Calculated properties

According to HISS, HfTiNi$_{2}$Si$_{2}$ (R3m) has a calculated largest energy gap near the Fermi level of 0.922 eV and a calculated energy separation between the highest filled and lowest empty states of 0.922 eV.